{"formula": "OH-terminated amorphous SiO2 (4.1 OH nm⁻²)", "case": "reaction O-H* + MoF6 → O-MoF5* + HF at a full inhibitor layer of (dimethylamino)trimethylsilane (bound by SiMe3(NMe2) + H* → SiC3H9* + C2H7N; 2.8 per nm²), less one molecule per cell,, 1.45 nm² cell", "xc": "HSE06-D3(BJ)//r²SCAN+rVV10", "remark": "not checked against measurements; one patch of a glass that a learned potential made; the slab has a lower form", "ETS relative to the separated reactants [eV]": 0.70, "energy barrier with respect to the adsorbed state [eV]": 1.15, "reaction energy from the separated reactants to the adsorbed products [eV]": -0.18, "overall reaction energy, separated reactants to separated products [eV]": 0.05}
{"formula": "amorphous InGaZnO4 (cooled at 270 K/ps)", "case": "Ga atom (bonded to 5 O at 1.83 to 2.17 Å), defect-free, quenched sample 1", "xc": "r2SCAN", "remark": "such values missed their lab check; a learned potential made the glass", "quadrupole interaction constant C_Q of the ⁷¹Ga nucleus [MHz]": -16.1, "electric-field-gradient (EFG) asymmetry η": 0.86}
{"formula": "elementary step HCOOH* → COOH* + H* on Cl-covered Mo(110) with 5.3 preadsorbed Cl atoms per nm²", "case": "1.12 nm² cell", "xc": "RPBE//rev-vdW-DF2", "remark": "not checked against measurements; the layer rearranges into a higher form than its reference, and a lower one may exist", "ΔE of reaction with adsorbates at infinite separation [eV]": -0.51}
{"formula": "diamond cubic Si", "sg": "Fd-3m", "case": "interstitial Ru, charge +1, spin 1/2, about D2d symmetry, nucleus: Si with 4 Si at 2.35 Å, 5.95 Å from the atom with the most spin, mean of 4 alike", "xc": "HSE06", "remark": "the isotropic part lacks core polarization", "²⁹Si isotropic hf coupling (Axx + Ayy + Azz)/3 [MHz]": -4.35, "b(²⁹Si) (A∥ = a + 2b) [MHz]": -0.68}
{"formula": "reaction Ru(C6H6)(chd)* + O* → Ru(chd)* + cyclo[CH(O)CHCHCHCHCH]* on Ru(0001)", "case": "chd: 1,3-cyclohexadiene", "xc": "rev-vdW-DF2", "remark": "this method puts whole depositions too far uphill", "ΔE of reaction with adsorbates at infinite separation [eV]": -1.17}
{"formula": "hydroxylated m-HfO2(-111) (2.3 terminal OH nm⁻², 2.3 bridging OH nm⁻²)", "case": "reaction O-H* + O-MoO2Cl* → (O)2MoO2* + HCl (later ligand exchange; following O-H* + MoO2Cl2 → O-MoO2Cl* + HCl; the grafted Mo is bonded to two O of the surface), 1.31 nm² cell", "xc": "ωB97M-V//r²SCAN+rVV10", "remark": "r2SCAN+rVV10 missed its lab check on barriers; a higher saddle may lie on the way; a lower path may exist; the saddle may be that of another motion", "activation barrier [eV]": 3.22, "Ea,rev (from an intermediate) [eV]": 0.49}
{"formula": "isolated system of one neutral aluminum atom and one neutral bismuth atom", "case": "lowest electronic state found, the interaction energy over the bare nuclei's repulsion", "xc": "scalar-relativistic r²SCAN", "remark": "not checked against measurements", "interatomic screening function at 0.25 Å separation": 0.163, "interatomic screening function at 0.3 Å separation": 0.126, "interatomic screening function at 0.35 Å separation": 0.0993, "interatomic screening function at 0.4 Å separation": 0.0796, "interatomic screening function at 0.45 Å separation": 0.0641, "interatomic screening function at 0.5 Å separation": 0.0520}
{"formula": "4H-silicon carbide", "case": "W in an interstitial position (W_i), 4H polytype, charge +1, spin 1/2, about C3v symmetry, nucleus: C with 4 Si at 1.88 to 2.00 Å and 1 W at 2.31 Å, 2.31 Å from the atom with the most spin, mean of 3 alike", "xc": "r²SCAN on HSE06 geometries", "remark": "in a test radical the isotropic part was over 25% off the all-electron value", "A_iso(¹³C) [MHz]": -5.05, "¹³C anisotropic hyperfine parameter b (A∥ = a + 2b) [MHz]": 0.29}